Calculated properties

crystal, symmetry, system, functional, result
orthorhombic Mn₃B₄, Immm, -1.6% (100) biaxial strain, r2SCAN-L, magnetization M 0.80 μ_B/atom
rhombohedral In₄Cd₃, R3̄m, 3 GPa, DFT (LDA), volume 22.0 A^3/atom
Ba6Au3Sb2As, C2/m, C2/m order, DFT-PBEsol, "shear modulus (VRH average) 19.83 GPa; aggregate Young's modulus Y (VRH) 50.67 GPa; largest normal-mode wavenumber at the simulation cell's Brillouin-zone center 121.9 cm^-1; E − E(Immm ordering) 0.459 meV per atom; polycrystalline Poisson's ratio ν (Hill average) 0.278; speed of sound (longitudinal, polycrystalline) 2.938 km/s"
Sn5PbSe8, C2/m, -, rMS-RPBEl, DOS within ~0.4 eV of E_F 0.459 states/eV per atom
orthorhombic CaLaPt₂Si₄, Amm2, keeping the CaLaNi₂Si₄ lattice, DFT (r2SCAN), bulk modulus B_0 176 GPa
orthorhombic ScHOSe, Cmc2₁, -, HSE06+D3, calculated band-gap energy 3.41 eV
monoclinic AuSi₄As₂, C2/m, -, DFT-PBEsol, volume 18.8 A^3/atom
hexagonal VReSe₂Te₂, P6̄m2, -, DFT-PBEsol, DOS within ~0.2 eV of E_F 0.586 states/eV per atom; DOS spin polarization near E_F -26.68 %; largest local spin magnetic moment μ_spin 1.053 Bohr magnetons